Calculations on Na substituting for Sc in AlB2-type ScB2 (P6/mmm) (1 in 8) with LDA (remark: doubtful: it includes the strain energy of another functional's geometry) yield a substitution energy of 4.3 eV.